the Ru(acetylacetonate)(CO)2 adsorbate on the Ru(10-11) slab (acac: acetylacetonate) was studied in rev-vdW-DF2, where its length of the longest C-O bond within the adsorbed species equals 1.38 angstrom and its length of the longest Ru-C bond within the adsorbed species equals 2.27 angstrom.
SiClOC(CH3)(CHC(CH3)(O)) on CoSi2(110) terminated by both Co and Si was studied in rev-vdW-DF2, where its length of the longest C-O bond within the adsorbed species equals 1.45 angstrom, its adsorbate O–Si bond length equals 1.66 angstrom and its adsorbate Si–Cl bond length equals 2.07 angstrom.
Ti(CH3CH(CH3)OH)(CH3CH(CH3)O)2N adsorbed on N/Ti-terminated TiN(100) was studied in rev-vdW-DF2, where its length of the longest C-O bond within the adsorbed species equals 1.47 angstrom and its adsorbate Ti–N bond length equals 1.75 angstrom.